Computed values

[HSE06] TlSe-type InGaSe₂: volume = 26.3 Å³ per atom